silicon-rich amorphous SiN:H containing 13 at.% hydrogen (modeled as Si52N56H16), reaction Si-Si + NH3 → Si-NH2 + H-Si of one molecule with one Si-Si bond, at one 2.6 Å bond picked for a low transition state, with the attacked Si bonded to 2 N and 2 Si, and the leaving Si to 1 N and 3 Si at angles of 109°, 112° and 126° to the bond, with the molecule beside it, before it reacts
functional: r²SCAN+rVV10
remark: the glass is a bond-switching model
internuclear distance r(Si–Si), attacked atom to leaving atom: 2.62 Å
Si···N separation of the attacked centre and the guest molecule's N: 2.13 Å
N(molecule)–H(transferred) distance: 1.02 Å
interatomic distance between the departing Si and the migrating H: 2.93 Å